First-principles data

formula & symmetry & case & method & remark & result \\
\hline
bare RuAl(110) & - & surface Al atom (bonded to 6 Ru and 3 Al, and to Ti of the adsorbate; 0.1 Å below the adsorbate-free surface's top heavy atom; one of 2 alike) beside reacted TiBr4 (split into Br3Ti (on Al and Ru) and Br (on Ru)), coverage 1.00 per nm² & r²SCAN on r²SCAN+rVV10 geometries & other products may be lower & Bader charge of Al (ground state) 1.81 e; Bader charge of Al (with the core hole, counting its charge) 0.38 e \\
polar orthorhombic (space group No. 29) HfO2 co-substituted with Gd (6.25% of cation sites) and Ti (3.12% of cation sites) plus compensating O-site vacancies (1.56% of O sites) & - & 0 GPa, Hf29Gd2TiO63 quasirandom supercell, single configuration & r²SCAN+rVV10 & - & mean Bader charge of Gd 2.21 e; mean Bader charge of Hf 2.73 e; mean Bader charge of Ti 2.32 e; mean Bader charge of O -1.36 e \\
unfunctionalized TiN(100) & - & ordered monolayer of the phosphonic acid C8H19O3P (R-PO(OH)2 → RPO3* + H2, R = octyl), 3.74 × 10¹⁴ molecules/cm², 1 per cell & rev-vdW-DF2 & - & number of gauche bonds in the tails 0 per cell; mean number of bonds to the surface 3 per molecule; mean bond length from the molecule's O to the surface's Ti 1.99 Å \\
the reaction 3 Rh(CH2CHCH2)3(g) + 8 SiH2I2(g) → Rh3Si4(s) + 4 SiI4(g) + 9 CH3CHCH2(g) + 7/2 H2(g) & - & - & rev-vdW-DF2 & this method missed its lab check, putting depositions too far uphill & electronic reaction energy -11.45 eV; reaction free energy with each gas at 1 bar (200 °C) -14.78 eV; reaction free energy with each gas at 1 bar (300 °C) -15.55 eV; reaction free energy with each gas at 1 bar (400 °C) -16.31 eV \\
a-SiCN:H (39 at.% H, Si36N22C28H54) & - & one Xe atom & PBE0-D3(BJ) on r²SCAN+rVV10 geometries & not checked against measurements; the glass is a bond-switching model & barrier to permeation (highest point of the easiest path through the glass, relative to the free gas, median over 5 cells) 1.25 eV; barrier to diffusion (highest point of the easiest path through the glass, relative to the lowest site, median over 5 cells) 1.40 eV \\
glassy InGaZnO4 & - & O atom (bonded to 2 In and 1 Zn; 2.81 Å from the defect) at an O vacancy holding one H (charge -1; as H on metal; the missing O was bonded to 1 In, 1 Ga and 1 Zn; nearest metals Zn at 2.0 Å, In at 2.1 Å, Ga at 2.2 Å, Ga at 2.6 Å and Ga at 2.9 Å) & DFT-r2SCAN & not checked against measurements; a learned potential made the glass; it may ionize in a larger cell; metals trap two of the electrons, and in HSE06 such forms are almost never as stable as charge +1; without the cell's charged background, about 0.2 eV higher per unit of positive charge; with the core hole its sign may differ & initial-state O 1s binding-energy shift (relative to its element's mean in the defect-free film) -0.37 eV; initial-state O 1s binding-energy shift (relative to the same atom without the defect) -0.09 eV \\
the gas-phase reaction AlMe2(OSiH3) → AlMe(OSiH3) + Me & - & - & ωB97M(2)//PBE0-D3(BJ) & not checked against measurements & bond dissociation enthalpy at 298 K 351.3 kJ/mol \\
NH2-loss channel in gas-phase electron ionization of GeH2(NH2) yielding 2 electrons and GeH2⁺ as loosely associated fragments & - & - & r²SCAN-D4//ωB97X-D3(BJ) & not checked against measurements & thermochemical threshold energy at 0 K 11.54 eV \\
Al–W pair (neutral atoms, isolated) & - & state: lowest found, energy reference: free atoms & scalar-relativistic r²SCAN & not checked against measurements & interaction energy (0.25 Å apart) 9069.5 eV; interaction energy (0.3 Å apart) 5757.3 eV; interaction energy (0.35 Å apart) 3845.7 eV; interaction energy (0.4 Å apart) 2675.6 eV; interaction energy (0.45 Å apart) 1910.6 eV; interaction energy (0.5 Å apart) 1383.6 eV \\
rutile tin dioxide & P4_2/mnm & tin-site magnesium (Mg_Sn), charge 0, spin 1, about C2v symmetry, nucleus: O with 2 Sn at 2.15 to 2.18 Å and 1 Mg at 2.22 Å, with the most spin, mean of 2 alike & DFT-HSE06 & - & net p spin on the atom (in its PAW sphere) 0.719 electrons \\
Ge–O bond scission in Ge(OH)3-OGeH3, a molecular model of GeO2, via acidic hydrolysis with H3O⁺ in water & - & 3 extra explicit H2O, [etchant] = 1 M, associative pathway & ωB97M-V/SMD//B3LYP-D4 & this method missed its lab check; probably too high, as the hydronium must stay beside the bond & electronic energy of the reactant complex relative to the separated reactants -46.3 kJ/mol; electronic energy of the first transition state relative to the separated reactants (Ge-O forms and H transfer) -29.0 kJ/mol; electronic energy of the intermediate relative to the separated reactants (adduct) -39.2 kJ/mol; electronic energy of the second transition state relative to the separated reactants (Ge-O breaks and 2 H transfers) -20.4 kJ/mol; electronic energy of the product complex relative to the separated reactants -40.6 kJ/mol \\
glassy In2O3 & - & In atom (bonded to 5 O at 2.08 to 2.23 Å) (the higher in coupling of 2 such), melt-quench model no. 4, without defects & LAK on r²SCAN geometries & such values missed their lab check, which had only other elements; a learned potential made the glass & quadrupole coupling C_Q of ¹¹⁵In 68 MHz \\
fluorinated (0001) surface of α-Al2O3 with a bridging F density of 15.3 nm⁻² & - & N atom (in NH; bonded to H, and to F and 2 Al of the surface) of reacted NH (turned into FHN (with F from the slab, on Al)), coverage = 0.73/nm2 & PBEsol ΔSCF on r²SCAN+rVV10 geometries & its lab check passed, but had no case like this; other products may be lower & core-level N 1s binding energy (from the vacuum level of the adsorbate-free surface, calibrated to one measured line) 406.82 eV \\
Ta(NH3) adsorbed on the N termination of epsilon-TaN(10-11) & - & - & rev-vdW-DF2 & - & net Bader charge on the adsorbate 1.05 e; work function change on adsorption (one adsorbate per 1.12 nm²) -1.34 eV; highest harmonic wavenumber of the adsorbate 3387 cm-1 \\
clean Ge(100)-p(2×2) surface with asymmetric dimers & - & Si atom (in Cl2HSi; bonded to H and 2 Cl, and to Ge of the surface) of reacted SiHCl3 (split into Cl2HSi (on Ge) and Cl (on Ge)), coverage = 0.78/nm2 & HSE06 ΔSCF on r²SCAN+rVV10 geometries & not checked against measurements; other products may be lower & core-level Si 2p3/2 binding-energy shift (relative to Si bonded to H and 3 Cl in gaseous SiHCl3) -3.08 eV \\
zircon-type hafnium silicate & - & oxygen-site nitrogen (N_O), charge +2, spin 1/2, about C1 symmetry, nucleus: O with 1 N at 1.41 Å, 1 Si at 1.77 Å and 2 Hf at 2.46 to 2.49 Å, 1.41 Å from the atom with the most spin & r²SCAN on HSE06 geometries & a lower, rearranged state exists; in a test radical the isotropic part was over 25% off the all-electron value & isotropic ¹⁷O hyperfine coupling a -24.2 MHz; axial ¹⁷O hyperfine coupling b (A∥ = a + 2b) -13.4 MHz \\
LiNbO3 & R3c & LiNbO3-type structure, in compression along [2-1-10], other stresses relaxed & DFT-r2SCAN & - & transverse strain (perpendicular to the load and to [01-10], at 12% compressive strain) 3.2 %; transverse strain (perpendicular to the load and to [01-10], at 14% compressive strain) 3.9 %; transverse strain (perpendicular to the load and to [01-10], at 16% compressive strain) 4.7 % \\
gaseous CpH & - & name: cyclopentadiene & ωB97M-V without VV10//ωB97X-D3(BJ) & - & dipole moment 0.45 D; mean static electronic polarizability 8.54 Å³ \\
cubic aluminum & Fm-3m & (111) cleavage through a layer of substitutional Ge on Al sites, 1 Ge per 4 primitive in-plane unit cells (planar density 3.63 × 10¹⁴ cm⁻²), electrically neutral cell, fracture plane between layers 2.30 Å apart, Ge inside the crystal before fracture & DFT-r2SCAN & - & Bader charge of Ge -1.37 e; shortest Ge-Al distance 2.82 Å; expansion normal to the sheet 0.00 Å \\
B–Y pair (neutral atoms, isolated) & - & lowest-lying state found, central collision (b = 0), energy in the centre-of-mass frame & scalar-relativistic CCSD(T) & not checked against measurements & distance of closest approach (at 1 eV) 1.660 Å; distance of closest approach (at 3 eV) 1.515 Å; distance of closest approach (at 10 eV) 1.281 Å; distance of closest approach (at 30 eV) 1.050 Å; distance of closest approach (at 100 eV) 0.804 Å; distance of closest approach (at 300 eV) 0.576 Å \\
sinoite (disilicon dinitride oxide) & - & silicon-site aluminum (Al_Si), charge 0, spin 1/2, about C1 symmetry, nucleus: N with 2 Si at 1.68 to 1.70 Å and 1 Al at 1.81 Å, 2.89 Å from the atom with the most spin & DFT-HSE06 & - & principal ¹⁴N hyperfine value (smallest in size) 2.86 MHz; principal ¹⁴N hyperfine value (middle in size) 3.03 MHz; principal ¹⁴N hyperfine value (largest in size) 11.8 MHz; core-polarization part of the isotropic ¹⁴N hyperfine coupling -2.82 MHz \\
gas-phase reaction BH2Br → BHBr + H & - & - & a collision-limit estimate on CCSD(T)//PBE0-D3(BJ) & not checked against measurements & log10 of an upper bound on the high-pressure rate constant in s⁻¹ (200 °C) -31.1; log10 of an upper bound on the high-pressure rate constant in s⁻¹ (300 °C) -22.7; log10 of an upper bound on the high-pressure rate constant in s⁻¹ (400 °C) -16.8 \\
zinc-blende SiGe & - & silicon-site tantalum (Ta_Si), an ordered alloy, charge +1, atom: Ge with 3 Si at 2.46 to 3.11 Å, 1 Ta at 2.64 Å and 1 Ge at 2.75 Å, 1.7 Å from the defect & PBEsol ΔSCF on r²SCAN geometries & such values missed their lab check; one k-point can split like atoms by about 0.3 eV & core-level Ge 2p binding-energy shift (relative to the perfect crystal) -0.10 eV \\
N_O in the Ti3AlC(001)–m-HfO2(001)–Ti3AlC(001) capacitor stack & - & within the monoclinic HfO2 layer, d = 4.6 Å from the electrode's outermost plane, interface 1, 3 Hf neighbours, 7.5×10¹³ cm^-2 & DFT-r2SCAN & one site in one model & charge state at the electrode's Fermi level -1 e; number of Bader electrons that the electrode gains from the defect -0.24; Bader charge of the N atom -1.76 e; length of the N atom's shortest bond, to Hf 2.07 Å \\